{"formula": "monoclinic C10H12Br4CuN2", "sg": "C2/c", "xc": "r2SCAN+rVV10", "VB effective density of states at 300 K [cm⁻³]": 9e+19, "separation of the two highest valence bands in the VBM spin channel [eV]": 0.00, "ΔE to VB top of opposite spin [eV]": 0.12}
{"formula": "hexagonal intermetallic TiCo2", "sg": "P6_3/mmc", "xc": "r2SCAN", "abs. cross section per particle volume (small sphere in water, 400–700 nm) [μm²/μm³]": 11, "abs. cross section per particle volume (small sphere in water, 700–1350 nm) [μm²/μm³]": 3.9}
{"formula": "tetragonal ScFe2B2 (scandium iron boride)", "sg": "I4/mmm", "xc": "r2SCAN", "d(log moment)/d(log volume)": 1.11, "bulk modulus under hydrostatic loading [GPa]": 206}
{"formula": "rhombohedral intermetallic Ba2MgAu6Al", "sg": "R-3m", "xc": "r2SCAN", "abs. cross section per particle volume (small sphere in water, 400–700 nm) [μm²/μm³]": 25, "abs. cross section per particle volume (small sphere in water, 700–1350 nm) [μm²/μm³]": 5.5}
{"formula": "Cu8Fe2O5(PO4)4", "sg": "C2/m", "xc": "r2SCAN+U", "mean Bader atomic volume of copper [Å3]": 10.6, "mean Bader atomic volume of iron [Å3]": 7.6, "mean Bader atomic volume of phosphorus [Å3]": 2.8, "mean Bader atomic volume of oxygen [Å3]": 13.9}
{"formula": "monoclinic vanadium(V) fluoride", "sg": "P2_1", "xc": "r2SCAN+rVV10", "enthalpy of formation [eV/atom]": -2.9, "lab value": "VF5 (orthorhombic, Pnma): formation enthalpy = -1481 kJ/mol"}
{"formula": "monoclinic BaTe4O9", "sg": "C2/c", "xc": "r2SCAN", "mean Bader atomic volume of barium [Å3]": 24.7, "mean Bader atomic volume of tellurium [Å3]": 18.8, "mean Bader atomic volume of oxygen [Å3]": 15.6}
{"formula": "monoclinic Na2PbCuF6 (sodium lead copper fluoride)", "sg": "P2_1/c", "xc": "r2SCAN+U", "energy above the ground-state hull [meV atom⁻¹]": 65, "D_calc [g/cm^3]": 5.12, "heat of formation with spin-orbit effects included [eV/atom]": -2.448}